First-principles data

Calculations on PbLuCuSe2S in Pnma with r²SCAN yield a ΔEf of -1.18 eV per atom.

With r²SCAN, we obtain for KBeH3 in Pm-3m a calculated E_gap of 0.77 eV.

Calculations on RbHgF3 in P21 with r²SCAN yield a volumetric mass density of 4.53 g/cm³ and an energy of cohesion of 2.86 eV per atom.

With HSE, we obtain for BiSBr in C2/m a calculated E_gap of 2.15 eV. Experimentally, BiSBr (SbSI type, Pnma) has a band gap of 1.88 eV.

With r²SCAN, we obtain for Tl2BaW2O8 in R-3m a volumetric mass density of 7.30 g/cm³, a signed distance to the hull of all other phases (positive above) of 18 meV per atom and an energy of cohesion of 5.71 eV per atom.

With AMSET (r2SCAN's bands fitted to HSE06's, with spin-orbit coupling), we obtain for KSnGeH in P3m1 (temperature: 300, bands: hse06, carriers: electrons, doping: 19) an electron mobility at 300 K (AMSET) of 1340 cm²/Vs, a second-best-axis μn at 300 K computed with AMSET of 1878 cm²/Vs, a POP share of the total electron scattering rate at 300 K (pure crystal) of 83 %, an inverse electron lifetime due to polar phonons in the impurity-free crystal at 300 K of 13.5 per ps, an electron drift mobility μ computed using AMSET at a carrier density of 10¹⁹ cm⁻³ and 300 K of 789 cm²/Vs and an electron conductivity σn at 300 K (10¹⁹ electrons/cm³, AMSET) of 1264 S/cm.

Calculations on PtSnSe in Pca21 with Boltzmann equation in r2SCAN yield a directionally averaged lattice thermal conductivity κL at 300 K from the r2SCAN phonon BTE of 9.77 W/mK.

With r²SCAN, we obtain for Zr4CN3 in P4/mmm (spin-unpolarized) a calculated E_gap of 0.00 eV.